Calculated properties

MgO, nearest-neighbor Va_Mg–N_O pair, charge -1, spin 1, about C2v symmetry, nucleus: Mg with 5 O at 2.03 to 2.15 Å and 1 N at 2.19 Å, 2.19 Å from the atom with the most spin, mean of 4 alike; PBEsol on HSE06 geometries; ²⁵Mg quadrupolar coupling constant C_Q -1.98 MHz; spin density integrated over the atom's Voronoi cell 0.008 electrons